DFT results

[DD-PBE0 on HSE06 geometries] cubic Y2O3, H–vacancy defect pair (H_{i}–V_{Y}), charge -1, spin 1/2, on the Y site with 6 O at a mean 2.28 Å, about C1 symmetry, nucleus: Y with 6 O at 2.21 to 2.35 Å, 2.34 Å from the atom with the most spin (remark: this charge is never the stable one; the isotropic part lacks core polarization): A_iso(⁸⁹Y) = 6.28 MHz, Y-89 axial HFCC b (A∥ = a_iso + 2b) = 0.18 MHz